Computed values

Within r2SCAN meta-GGA, the (10-1) surface of ScZr5N6 [C2/m] is found to have a surface energy σ of 1.59 J/m2.